Computed values

[r2SCAN+rVV10] amorphous SiO2 with 4.1 OH/nm², reaction C8H11O3Si* + H* → C8H12O3Si at a full inhibitor layer of trimethoxy(phenyl)silane (bound by SiPh(OMe)3 + H* → SiC8H11O2* + CH4O; 2.1 per nm²), 1.45 nm² surface unit cell (remark: one patch of a glass that a learned potential made; the reference surface relaxed to a lower form; the slab has a lower form): length of the new O-Si bond in the product = 1.66 Å